Simulation summary

| crystal | functional | remark | enthalpy of reaction at 298 K [kJ mol⁻¹] |
|---|---|---|---|
| the gas-phase protolysis Nb(NH2)3F2 + NH3 → Nb(NH2)4F + HF | r2SCAN-D4//ωB97X-D3(BJ) | the same calculation in ωB97M-V missed its lab check on transition metals' reaction enthalpies | 107.8 |